First-principles data

dimanganese boride (Mn2B) (I4/mcm)
functional: HSE06
computed band gap: 0.00 eV
measured: Mn2B (phase not stated): band gap 0 eV (a metal, no gap)

salt of tartar (K2CO3) (P63/mcm)
functional: PBEsol
lowest optical phonon at the zone centre (negative if imaginary): 59.99 cm⁻¹